Simulation summary

Crystal; System; Functional; Remark; Result
amorphous oxide of In and Ga in the atomic ratio 3:1; O atom (bonded to 3 Ga at 1.87 to 1.93 Å), quenched structure 2, no defects; LAK on r2SCAN geometries; "such values missed their lab check; a learned potential made the glass"; oxygen-17 quadrupolar coupling C_Q 6.91 MHz
gaseous AsHMe2⁺; doublet, cation of: dimethylarsine; ωB97X-D3(BJ); -; "Hirshfeld charge on As 0.56 e; Hirshfeld charge on the terminal H atom bonded to the central As 0.08 e; stockholder (Hirshfeld) charge on each methyl ligand 0.18 e; Hirshfeld spin population on the As atom 0.76; Hirshfeld spin population on the terminal H atom bonded to the central As 0.04; spin population (Hirshfeld) of each Me ligand 0.1"